Calculations on scheelite-type TbCrO4 with r2SCAN+U yield an energy of formation of -2.80 eV per atom.

Calculations on double perovskite Ba2NiMoO6 in Fm-3m with r²SCAN yield a density of 6.69 g/cm³, an energy above competing phases of -24 meV/atom and a cohesive energy of 5.66 eV/atom.

With r²SCAN, we obtain for Ti2NbSi in P42/n a volume of 16.5 Å³ per atom.

Calculations on DyNiGa in Pnma with r²SCAN yield a bulk modulus of 100 GPa.

Calculations on Cs2SiP2(130) in Ibam with r²SCAN yield a surface energy of 0.16 J/m².

With r²SCAN, we obtain for Sc2CdH2 in I4/mmm a bulk modulus of 83 GPa.

With r²SCAN, we obtain for Ca2Ga7Ge in P4mm an energy of formation of -0.38 eV per atom.

With r2SCAN+rVV10, we obtain for alpha-Hg3S2Cl2 in I213 an energy of formation of -0.56 eV per atom.

With r²SCAN, we obtain for CaW3O9(20-3) in P21/m a work function of 3.80 eV.

Calculations on Sc2Ni3P4 in P-4m2 with r²SCAN yield an energy of formation of -1.04 eV per atom.

Calculations on PbUO2(SeO3)2 in Pmc21 with r2SCANh yield a calculated band gap of 3.14 eV.

With r²SCAN, we obtain for L12 Mn3Ir in Pm-3m a largest atomic moment of 3.74 μB, a magnetisation of 0.78 T, a size of the spin polarisation at Fermi level of 37 % and a lead of parallel spins over the best other order of -399 meV per magnetic atom. Experiment gives it an ordered moment of 2.6 μB (L12 (AuCu3 type), for Mn).

Calculations on LiCdPS4 in I-4 with r²SCAN yield a volume of 23.6 Å³ per atom.

With r²SCAN, we obtain for K6MnS4(10-10) in P63mc an ionization potential of 2.38 eV.

Calculations on TlCu3S2 in C2/m with r²SCAN yield a density of 7.07 g/cm³, an energy above competing phases of 9 meV/atom and a cohesive energy of 3.57 eV/atom.

Calculations on Sc2O2Se in P63/mmc with HSE yield a calculated band gap of 2.17 eV.

With r2SCAN+rVV10, we obtain for Cs2CuTaSe4 in Fddd a net moment of 0.00 μB per atom.

With r2SCAN+rVV10, we obtain for ordered MgTe0.8Se0.2 in P3m1 an energy of formation of -1.10 eV per atom.

With r2SCAN+U, we obtain for CrTiO4 in I41md a bulk modulus of 241 GPa.

Calculations on Sr2NbO4 in I4/mmm with PBEsol+DMFT at 600 K yield a magnetic ions' share of the states at the poorer edge of the gap by DMFT, taken as 0 if there is no gap or a wide band sets it of 0.00 %.

With HSE, we obtain for NaGaH3 in P21/c a calculated band gap of 4.34 eV.

Calculations on L12 TiPt3 with derived from ABINIT (r2SCAN) and from the RPA on formation and cohesion (on r2SCAN's orbitals) yield a disagreement between the RPA's formation energy and the functional's of 0.037 eV per atom.

Calculations on Mn2CoAl in F-43m with r2SCAN+DMFT at 600 K with a fixed double counting, paramagnetic yield a paramagnet's gap by DMFT of 0.0 eV, a largest instantaneous local moment along one axis by DMFT of 2.91 μB and a lasting local moment by DMFT of 2.46 μB.

Calculations on Ca6N3I2F in P-3m1 with HSE yield a calculated least direct gap of 2.96 eV.